With PBEsol, we obtain for AlSb (space group F-43m) (+1.5% biaxial strain in the (111) plane) a lowest Γ-point phonon frequency excluding acoustic modes (imaginary reported as negative) of 302.5 cm-1.
Calculations on Pb3ZrTi2O9 (space group Cmm2) with PET-OMAD-S (machine-learned potential) (remark: doubtful: it relaxed to a cell whose proportions differ from the given one's by over 8%) yield a lowest Γ-point phonon frequency excluding acoustic modes (imaginary reported as negative) of 36.01 cm-1.
With PET-MAD-S 1.6 (machine-learned potential), we obtain for monoclinic Ga4PAs2Sb (space group No. 6) a lowest Γ-point phonon frequency excluding acoustic modes (imaginary reported as negative) of 64.91 cm-1.
Calculations on orthorhombic AgCuHgI4 (space group No. 16) (ε_biax = +2.4% in the (100) plane, all other strains zero) with SevenNet-l3i5 (machine-learned potential) yield a lowest Γ-point phonon frequency excluding acoustic modes (imaginary reported as negative) of 28.52 cm-1.
Calculations on trigonal CuGaOSe (space group No. 156) with MACE-MPA-0 (machine-learned potential) yield a lowest Γ-point phonon frequency excluding acoustic modes (imaginary reported as negative) of -39.77 cm-1.
With SevenNet-l3i5 (machine-learned potential), we obtain for hexagonal MnRu3B2C2 (space group No. 187) a lowest Γ-point phonon frequency excluding acoustic modes (imaginary reported as negative) of -237.7 cm-1.
With PET-MAD-S 1.6 (machine-learned potential), we obtain for monoclinic Zn4S3Te (space group No. 8) a lowest Γ-point phonon frequency excluding acoustic modes (imaginary reported as negative) of 56.02 cm-1.
With rVV10, we obtain for tetragonal SrSnBr4 (space group No. 129) a lowest Γ-point phonon frequency excluding acoustic modes (imaginary reported as negative) of -38.24 cm-1.